Crystal  Symmetry  System  Method  Remark  Result
cubic SrTiO3:Cl (Pm-3m) with Cl_O on 1.23% of O sites, 6.2×10²⁰ cm⁻³  -  regularly spaced neutral dopants, constrained to the pristine r2SCAN cell, no SO coupling  r²SCAN  not checked against measurements; forms that distort the whole host were lower  number of conduction-band electrons per donor 1
α-cristobalite SiO2(101) with 4.9 single silanols per nm²  -  O atom (in C4H10GaO3; bonded to O and Ga; accepting an H bond from O) of the adsorbed product of the step O-GaEt2* + O3 → O-GaEt(OOOEt)* (earlier: GaEt3 binds at O-H and loses Et as C2H6), coverage 0.61 per nm²  PBEsol ΔSCF on r2SCAN+rVV10 geometries  not checked against measurements; the product may have lower forms  O 1s BE shift (reference: O attached to O in O3 vapor) -4.06 eV
thermal Ni2Al3 ALD on Al-terminated Ni2Al3(10-11) with Ni(iPr2DAD)2 as the nickel source and Al(C2H5)3 as the subsequent co-reactant  -  doses: 10 Pa for 2 s then 100 Pa for 10 s, with 5 s purges, iPr-dad: 1,4-diisopropyl-1,4-diazabutadiene  a mean-field microkinetic model on r2SCAN+rVV10//rev-vdW-DF2 (worse than guessing on published processes)  this model missed its lab check; the precursor already loosens a ligand as it lands; the model has no sink for the precursor's carbon, so any that stays limits growth; no growth of Ni2Al3, with solid AlN favoured; that may be false, as this functional puts deposition too far uphill; the co-reactant alone keeps depositing its own metal  net growth per cycle (GPC) of Al at 300 °C 0.43 atoms/nm²; net growth per cycle (GPC) of Ni at 300 °C 0.00 atoms/nm²
gas-phase reaction of MeCpPtMe3 with SiCl4 to give MeCpPtMe2Cl and SiCl3CH3  -  -  PBE0-D3(BJ)//ωB97X-D3(BJ)  not checked against measurements  reaction enthalpy ΔH_r (298 K) -8.3 kJ/mol
silicon (100) surface in the 2×1 reconstruction with one bromine atom bonded to each dimer atom  -  Al atom (in CH3AlCl; bonded to C and Cl, and to Br of the surface) of reacted AlMe2Cl (split into CH3AlBrCl (with Br from the slab, with no bond to the surface) and CH3 (on Si)), adsorbate coverage of 0.85 per nm²  r2SCAN+rVV10  other products may be lower  bond distance R(Al–C) 1.93 Å; bond distance R(Al–Cl) 2.11 Å; d(Al–Br_surf) 2.26 Å; height above the topmost non-hydrogen atom of the adsorbate-free surface 2.6 Å
bare β-Si3N4(10-10)  -  surface Si atom (bonded to 3 N, and to C of the adsorbate; 0.5 Å above the adsorbate-free surface's top heavy atom) beside reacted ZnEt2 (split into C2H5Zn (on N) and C2H5 (on Si)), coverage 0.76 per nm²  r2SCAN+rVV10  other products may be lower  distance from Si to its nearest bonded N neighbour 1.71 Å; d_max(Si–N) 1.77 Å; Si–C bond length to the adsorbate 1.85 Å
short-circuited IrAl/PbZr0.5Ti0.5O3/IrAl (001) heterostructure with Ir-terminated IrAl and with PbZr0.5Ti0.5O3 in the tetragonal P4mm phase  -  17 cation planes thick, ending in PbO, ordered alloy, CsCl-type IrAl strained to fit the film, abrupt single-domain model  r2SCAN+rVV10  not checked against measurements  minimum principal strain of the electrode matched to the film (tensile positive) -5.7 %; first principal strain ε_1 of the electrode lattice-matched to the film (tension positive) -5.7 %
polar orthorhombic (Pca21) Hf0.5Zr0.5O2 with La on 9.38% of the cation sites and V on 9.38% of the cation sites  -  stress-free, one quasi-random Hf13Zr13La3V3O64 cell, single domain, axis 1 the long one and 3 along the polarization as counted from fluorite  LDA  not checked against measurements; functionals disagree widely  piezoelectric strain coefficient d33,f of a laterally clamped film, along c -5.19 pm/V
aqueous Si–N bond cleavage in SiF3-NHSiH3 (Si3N4 cluster model) by H2O with the assistance of H2SO4  -  explicit solvation by 3 extra waters, 1 molar etchant in preassociated form, associative channel  r2SCAN-D4/SMD//B3LYP-D4  this method missed its lab check  Gibbs free energy of TS4 (Si–O cleavage and H transfer) relative to the separated reactants at 25 °C 7.8 kJ/mol; ΔG of adduct intermediate IM4 with respect to the separate reactants at 25 °C -18.1 kJ/mol
amorphous Ga-Zn oxide (Ga:Zn = 1:1)  -  O atom (bonded to 2 Ga and 1 Zn at 1.83 to 1.98 Å), defect-free, quenched sample 7  r²SCAN  such values missed their lab check; a learned potential made the glass  C_Q(¹⁷O) 5.54 MHz; electric field gradient asymmetry parameter 0.59
ZrSiO4  I41/amd  Ru on Zr's site  r²SCAN  -  r_min(Ru–O), charge state q = +2 1.96 Å; off-center displacement of Ru (charge state +2) 0.15 Å; r_min(Ru–O), charge state q = +1 1.99 Å; off-center displacement of Ru (charge state +1) 0.29 Å; r_min(Ru–O), charge state q = -4 2.10 Å; off-center displacement of Ru (charge state -4) 0.74 Å
tetragonal rutile SnO2  -  N_{O}-Sb_{Sn} complex, charge 0, Cs symmetry, local vibrational mode: the only one  r²SCAN  -  fractional contribution of the defect's nitrogen atom to the kinetic energy of the mode 0.85; fraction of the mode's kinetic energy on a nearby O atom 0.07; tilt of the defect N atom's oscillation direction away from the c-axis 79 deg
B4 ZnO  -  Ag_{Zn}-Na_{Zn} complex, charge -1, spin 1/2, about Cs symmetry, nucleus: Zn with 4 O at 1.92 to 1.98 Å, 3.11 Å from the atom with the most spin, mean of 2 alike  PBEsol on HSE06 geometries  sensitive to the k-mesh; the isotropic part lacks core polarization  ⁶⁷Zn isotropic hyperfine interaction A_iso -2.79 MHz; axial hyperfine parameter b(⁶⁷Zn) (where A∥ = a + 2b) -0.95 MHz
hexagonal GaN  -  Ca_{Ga}-P_{N} complex, net spin moment: 1 μB for charge 0, 0 μB for charge -1  HISS  the pair isn't bound at some charges; this method missed its lab check  (0/−) defect level above the top of the valence band 1.45 eV; (0/−) defect level below the bottom of the conduction band 2.60 eV
zinc-blende ZnS(110) with one H2S per top-layer Zn, one third dissociated into SH and H  -  etch step *Zn + *SH + HI(g) → *Zn-I + H2S(g) (HI turning SH into H2S), lateral cell area of 1.22 nm²  r2SCAN+rVV10  not checked against measurements; includes a rearrangement after desorption  desorption energy of the product molecule -0.46 eV
amorphous oxide of In and Ga in the atomic ratio 1:5  -  O atom (neighbours Ga at 1.86 Å (which has 4 O), Ga at 1.87 Å (4 O), In at 2.17 Å (6 O)), melt-quench model no. 8, without defects, 1 eV smearing, energy calibration from the experimental ZnO peak position  r2SCAN with half a core hole  not checked against measurements; a learned potential made the glass  O K-edge σ_abs at peak 1 of 4 0.80 Mb; O K-edge XAS peak cross-section (peak 2 of 4) 1.30 Mb; oxygen K-edge X-ray absorption cross section at peak 3 of 4 1.13 Mb; O K-edge absorption cross section at the 4th of 4 peaks 0.47 Mb
reaction MoH2Cp2* → MoH2(cyclo[CCHCHCHCH])(Cp)* + H* on Mo(110) precovered with 11.4 O per nm²  -  simulation cell of 1.75 nm² in the surface plane  harmonic transition-state theory on r2SCAN+rVV10//rev-vdW-DF2  the same calculation in rev-vdW-DF2 missed its lab check on clean surfaces' barriers; an adsorbate's ring lies on the surface, and has nearly left its metal; the layer has a lower arrangement that the search missed; the barrier may be far too high, as the path may not begin at the reactant's lowest pose; may be too fast, as any rise to the separated fragments isn't counted  decadic logarithm of the forward rate coefficient in s⁻¹ at 200 °C 3.8; decadic logarithm of the forward rate coefficient in s⁻¹ at 300 °C 5.5; decadic logarithm of the forward rate coefficient in s⁻¹ at 400 °C 6.6
reaction HfCp2* → Hf(Cp)* + (Cp)* on Hf/N-terminated HfN(100)  -  -  rev-vdW-DF2  this method missed its lab check; DFT didn't follow the whole path  E_TS − E_IS, with the adsorbed reactant as initial state 1.04 eV
an O vacancy with added S near the interface of amorphous Al2O3 on β-Ga2O3(-201)  -  1.1 Å into the amorphous Al2O3 from interface 1  HSE06  one site in one model; a lower structure may be missing; the passivant doesn't stay bonded at the defect; includes a wider rearrangement of the stack; its depth differs with its charge; not checked against measurements  binding energy (positive if bound) relative to a free S atom (Fermi level at the VBM of β-Ga2O3) 9.66 eV; binding energy (positive if bound) relative to a free S atom (Fermi level at mid-gap of β-Ga2O3) 2.21 eV
dissociation of adsorbed cyclo[CH(SiI2)CHCHCHCH] into adsorbed cyclo[CH(SiI)CHCHCHCH] and adsorbed I on the Si-terminated (021) surface of C49-TiSi2 (cell axes ordered a < c < b)  -  -  rev-vdW-DF2  not checked against measurements  reaction energy relative to isolated adsorbed species, without coadsorbate interactions -0.99 eV
wurtzite AlN  -  Li_{Al}-Ti_{Al} complex, charge 0, spin 1/2, about Cs symmetry, nucleus: N with 3 Al at 1.89 Å and 1 Li at 2.34 Å, with the most spin  HSE06  -  ¹⁴N isotropic hyperfine coupling constant 21.5 MHz; ¹⁴N dipolar HFCC A_dip (A∥ = A_iso + 2A_dip) 34.9 MHz; ¹⁴N nuclear quadrupole coupling constant 5.48 MHz; asymmetry parameter η 0.00; net spin within the atom's Voronoi cell 0.748 electrons; s contribution to the site's PAW-sphere spin magnetisation 0.017 electrons
hexagonal La2O3  P-3m1  O_{i}-O_{i} complex, net charge -2, on the oxygen lattice site with 6 O–La bonds of 2.73 Å  r²SCAN  -  Q_La (Bader, single atom at r = 4.2 Å from the defect centre) 2.06 e; Q_La (Bader, single atom at r = 4.3 Å from the defect centre) 2.09 e; Q_La (Bader, single atom at r = 4.7 Å from the defect centre) 2.06 e; Q_O (Bader, single atom at r = 4.8 Å from the defect centre) -1.35 e; Q_La (Bader, single atom at r = 4.9 Å from the defect centre) 2.08 e; Q_La (Bader, single atom at r = 6.1 Å from the defect centre) 2.06 e
the reaction cyclo[CH2CH2CHCHCH]* → CpH* + H* on Si/Ti-terminated Ti5Si3(0001)  -  -  rev-vdW-DF2  this method missed its lab check; the program warned about an electronic state  E_TS − E_IS, with the adsorbed reactant as initial state 0.80 eV
Co  P63/mmc  freestanding 0.79-nm-thick (0001)-oriented thin film, slab of 4 atomic layers, ordered N adlayer (9.6 atoms/nm²) on the top surface, 300 K, transport along [1-100]  r2SCAN on rescaled PBEsol geometries  not checked against measurements; a lower magnetic state may have been missed  G_ball/W (ΔE_F = -0.2 eV) 9.30 G₀/nm; G_ball/W (ΔE_F = -0.1 eV) 9.24 G₀/nm; G_ball/W (ΔE_F = +0.1 eV) 9.03 G₀/nm; G_ball/W (ΔE_F = +0.2 eV) 9.69 G₀/nm
a shorted capacitor of wurtzite Ga0.67Sc0.33N (0001) between C-ended TaC(111) electrodes  -  8 cation planes thick, ordered alloy with zigzag chains of the rarer cation, rock-salt TaC strained to fit the film, abrupt single-domain model  r2SCAN+rVV10  the same calculation in HSE06 missed its lab check  conduction-band offset from the electrode Fermi level (P away from the interface) 1.89 eV; electron barrier height for polarization directed toward the interface 2.22 eV; hole barrier height for polarization directed away from the interface 1.62 eV; p-type Schottky barrier with polarisation pointing towards the interface 1.28 eV
interstitial H near the interface of Al2O3 on In-terminated InP(001)  -  9.1 Å into the InP from interface 1, the upper cation-terminated (001) face of InP against Al2O3, bonded to 1 P at charge +1, bonded to 1 In at charge -1  HISS  one site in one model; shallow levels aren't counted; its depth differs with its charge  lowest-energy charge state with the Fermi level at the InP valence band edge 1 e; lowest-energy charge state with the Fermi level at the InP CBM -1 e
hydroxylated monoclinic HfO2(-111) surface (2.3 terminal OH/nm², 2.3 bridging OH/nm²)  -  C atom (in C2H6Al; bonded to 3 H and Al, and to Hf of the surface) of the adsorbed product of the step O-H* + AlMe3 → O-AlMe2* + CH4, adsorbate coverage of 0.76 per nm²  r2SCAN+rVV10  the product may have lower forms  distance from C to its nearest bonded H neighbour 1.09 Å; d_max(C–H) 1.10 Å; bond distance R(C–Al) 2.02 Å; d(C–Hf_surf) 2.85 Å; height above the topmost non-hydrogen atom of the adsorbate-free surface 1.2 Å
ordered Hf0.5Zr0.5O2  Pc  C_{O}-La_{Hf} complex, polar orthorhombic phase, Hf and Zr in alternate (001) planes, charge 0, spin 1/2, on the O site with 2 Hf and 2 Zr at a mean 2.19 Å, about C1 symmetry, nucleus: Zr with 6 O at 2.05 to 2.18 Å and 1 C at 2.59 Å, 2.59 Å from the atom with the most spin  HSE06  this charge is never the stable one  quadrupolar coupling constant of ⁹¹Zr -26.9 MHz; asymmetry parameter η 0.89; net spin within the atom's Voronoi cell 0.076 electrons; s contribution to the site's PAW-sphere spin magnetisation 0.009 electrons; PAW-sphere p spin population of the atom 0.005 electrons; atomic d spin population ρ_d (PAW sphere) 0.040 electrons
HCl-covered tetragonal SrTiO3(001), TiO2-terminated, at 7.4 HCl per nm², starting from the bare surface  -  reaction HCl(g) → HCl(surface, split or whole), lateral cell area of 1.21 nm²  HSE06//r2SCAN+rVV10  not checked against measurements; a rebuilt layer, which a real surface needn't reach  mean differential reaction energy over the range from zero to this coverage -1.33 eV; mean reaction energy between 5.0 nm⁻² and this coverage -1.00 eV
MgO  Fm-3m  B on Mg's site next to B on Mg's site, charge -1, spin 1/2, about C2v symmetry  r2SCAN on HSE06 geometries  -  integrated spin density summed over all B sites 0.64 electrons; integrated spin density summed over all Mg sites 0.04 electrons; integrated spin density summed over all O sites 0.32 electrons
hexagonal GeO2  -  F_{O}-Y_{Ge} complex, charge -1, spin 1/2, about C1 symmetry, nucleus: O with 1 Ge at 1.69 Å and 1 Y at 2.09 Å, 3.38 Å from the atom with the most spin  PBEsol on HSE06 geometries  this charge is never the stable one  isotropic ¹⁷O HFCC -17.5 MHz; axial component of the ¹⁷O hyperfine tensor, (A∥ − A_iso)/2 -1.13 MHz; C_Q(¹⁷O) -6.22 MHz; net spin within the atom's Voronoi cell 0.022 electrons
copper adatom on osmium (0001)  -  -  r2SCAN+rVV10  -  shortest interatomic distance to Os at the equilibrium adsorption site (lowest in energy) 2.50 Å; vertical distance above the outermost atom of the clean surface, at the minimum-energy site 1.91 Å; net Bader charge at the lowest-energy adsorption site 0.15 e; magnitude of the Hirshfeld atomic spin population N↑ − N↓ of the adatom at the minimum-energy site 0.00 Bohr magnetons; E_hcp − E_fcc -0.053 eV